DFT results

Calculations on Mn3HgS2Se2 (space group R3m) with DFT (LDA) yield a calculated band gap of 0.00 eV. With DFT-r2SCAN, we obtain for Mn4Se2STe (space group I-42m) (keeping the Zn4Se2STe lattice) a mean distance to the nearest neighbour of 2.411 Å and a mean distance from the Mn site to its 4 nearest neighbours of 2.476 Å. Calculations on ordered HfSe0.75S0.25 (space group C2) with DFT-PBEsol yield a formation energy of -1.33 eV per atom. With DFT-HSE06, we obtain for BaLaZnNbO6 (space group P1) (-2% uniaxial strain along [001]) a calculated band gap of 4.87 eV. Calculations on SrGeBr6 (space group Fm-3m) with DFT-r2SCAN yield a calculated smallest direct gap of 0.634 eV. Calculations on BaZnBiSb (space group I4/mmm) with DFT-PBEsol yield a volume of 29.8 Å³ per atom. With PET-OMat-S (machine-learned potential), we obtain for MnFe11Ir4 (space group Pm-3m) ((001) in-plane biaxial strain of -1.6%) a volume of 12.5 Å³ per atom. With DFT-HSE06, we obtain for EuCu2Al (space group R-3m) a density of states within about 0.2 eV of the Fermi level of 0.369 states/eV per atom, a spin polarisation near the Fermi level of -1.53 %, an elastic constant C13 of 20.63 GPa, an elastic constant C33 of 68.84 GPa, a largest spin moment on one atom of 6.976 μB and a Poisson's ratio (Hill average) of 0.297. With rMS-RPBEl, we obtain for Co2In3 (space group P-3m1) a net magnetic moment of 0.41 μB per atom. Calculations on Al5SeP4 (space group R-3m) with GAM (remark: doubtful: it includes the strain energy of another functional's geometry) yield a formation energy of 0.34 eV per atom. With DFT-r2SCAN, we obtain for InGa3P2Sb2 (space group Cmm2) (+3% strain along the [100] axis, no transverse cell relaxation) a mean distance to the nearest neighbour of 2.516 Å, a shortest distance from Sb to its first shell of neighbours of 2.627 Å and a longest distance from Sb to its first shell of neighbours of 2.767 Å. Calculations on TiIn2AlO6 (space group R3) ((0001) in-plane biaxial strain of +2%) with LAK yield a density of states within about 0.2 eV of the Fermi level of 0.426 states/eV per atom, a spin polarisation near the Fermi level of 93.45 % and a largest spin moment on one atom of 0.779 μB. Calculations on RbK2Cu3Sb2 (space group R-3m) with DD-PBE0+SOC yield a calculated band gap of 1.89 eV. Calculations on PAt3 (space group R-3) ((0001) in-plane biaxial strain of -0.75%) with PET-MAD-S 1.6+D3(BJ) (machine-learned potential) (remark: doubtful: it relaxed to a cell whose proportions differ from the given one's by over 8%) yield a volume of 41.9 Å³ per atom. With SCAN+rVV10, we obtain for Mg4IrPtAl2 (space group P-6m2) (-2% biaxial strain in the (0001) plane) (remark: doubtful) a density of states within about 0.2 eV of the Fermi level of 0.351 states/eV per atom. Calculations on Ti2MoNi (space group Fm-3m) with DFT-r2SCAN yield a lattice constant a of 6.131 Å, a density of 7.216 g/cm³ and a mean distance to the nearest neighbour of 2.655 Å.